Crystal  System  Functional  Remark  Impurity segregation energy from substitutional solution in bulk ruthenium, energetically most favourable site (negative if bound) [eV]
Ti in hcp Ru at the symmetric tilt grain boundary with boundary plane (11-23) and rotation axis [1-100]  0.83 nm² per solute atom  r²SCAN  this method missed its lab check  -0.82